Calculated properties

compound; space group; method; bulk modulus B_0 [GPa]
MgAs2; I4122; PET-OMAD-S (machine-learned potential); 37
WRhPt; Imm2; PET-OMAD-S (machine-learned potential); 297
Cd2Hg2SSe2Te; Amm2; PET-OMat-S (machine-learned potential); 41
BeMg4SSe4; R3m; PET-OMat-S (machine-learned potential); 50
AsAt3; R-3; PET-MAD-S 1.6+D3(BJ) (machine-learned potential); 10
CuGa3Sb2Se2; P-4m2; GGA-PBEsol; 59
InAu2AsSe4; P1; PET-OMat-S+D3(BJ) (machine-learned potential); 28
CaAgGaSe2S; P1; PET-OMat-S (machine-learned potential); 45
Ga2AlB3N2P4; Cm; PET-MAD-S 1.6 (machine-learned potential); 138
Ag2BiGaO4; P-3m1; MACE-MPA-0 (machine-learned potential); 96
ZrSc5C3; Cm; GGA-PBEsol; 92
Mg2OsRuO8; P2; MACE-MPA-0 (machine-learned potential); 113